Simulation summary

| crystal | space group | case | method | remark | lattice thermal conductivity κL at 200 K [W m-1 K-1] | lattice thermal conductivity κL at 400 K [W m-1 K-1] | lattice thermal conductivity κL at 600 K [W m-1 K-1] |
|---|---|---|---|---|---|---|---|
| cubic BAs | F-43m | Cl substitutional on As (ClAs), 1E20 defects/cc, defect charge +2, free-carrier scattering off | r2SCAN + T-matrix and Boltzmann transport | this method missed its lab check on dopants that give free carriers; rough, as an atom is too loosely held to be harmonic | 89.4 | 82.3 | 74.1 |
| cubic InP | F-43m | B substitutional on P (BP), charge q = 0, 2S = 2, n_def = 1×10²⁰ cm⁻³ | PBEsol (partly with r2SCAN force constants) + T-matrix and Boltzmann transport | the same calculation in r2SCAN missed its lab check; leaves out scattering by the defect's spin or reorientation; rough, as its electronic state depends on the k-points; sensitive to a small gap between the defect's levels | 29.5 | 16.5 | 11.4 |
| wurtzite AlN | P63mc | Zr substitutional on Al (ZrAl), charge state -1, 2 unpaired electrons, free-carrier scattering neglected, defect concentration 1 × 10²⁰ cm⁻³, directionally averaged | PBEsol (partly with r2SCAN force constants) + T-matrix and Boltzmann transport | the same calculation in r2SCAN missed its lab check on dopants that give free carriers; the defect's scattering is probably a little low; leaves out scattering by the defect's spin or reorientation; from a small supercell, whose images affect the defect strongly | 143 | 84.8 | 62.8 |
| cubic AlSb | - | Cu interstitial (Cu_i), 1E20 defects/cc, defect charge +1, free-carrier scattering off | r2SCAN + T-matrix and Boltzmann transport | this method missed its lab check on dopants that give free carriers; the defect's scattering is probably a little low | 41.8 | 24.1 | 16.9 |
| zinc-blende GaP | F-43m | interstitial Al, charge +1, no free-carrier scattering, 1e20 defects/cm³ | PBEsol (partly with r2SCAN force constants) + T-matrix and Boltzmann transport | the same calculation in r2SCAN missed its lab check on dopants that give free carriers; the defect's scattering is probably a little low; may not be converged in the phonon mesh | 47.8 | 26.0 | 18.6 |
| rhombohedral ZnInGaO4 | R3m | As interstitial (As_i), ordered approximant, 1e20 defects/cc, each with charge +3, excl. free-carrier scattering, directional avg. | r2SCAN + T-matrix and Boltzmann transport | this method missed its lab check on dopants that give free carriers; the defect's scattering is probably a little low; the real, disordered material conducts heat much less well; rough, as an atom is too loosely held to be harmonic | 16.2 | 9.63 | 6.97 |
| zinc-blende SiC | - | Cu substitutional on C (CuC), charge q = 0, 2S = 3, n_def = 1×10²⁰ cm⁻³ | HSE06 (partly with r2SCAN force constants) + T-matrix and Boltzmann transport | the same calculation in r2SCAN missed its lab check; leaves out scattering by the defect's spin or reorientation; may not be converged in the phonon mesh; from a small supercell, whose images affect the defect strongly | 289 | 172 | 126 |